DFT results

Q: What does ωB97M-V//ωB97X-D3(BJ) give for gaseous Mn(SiH3)(CO)4 (name: tetracarbonyl(silyl)manganese)?
A: The Mn 3d share of the orbital emptied by vertical ionization is 80 %, the O 2p share of the orbital emptied by vertical ionization is 9 %, the C 2p share of the orbital emptied by vertical ionization is 6 % and the root-mean-square radius of the orbital emptied by vertical ionization is 1.4 Å.